First-principles data

PET-OMat-S (machine-learned potential) gives WS3 (Pm-3m) (remark: doubtful: it includes the strain energy of another functional's geometry) an energy relative to the P4/nmm phase of 67.79 meV/atom.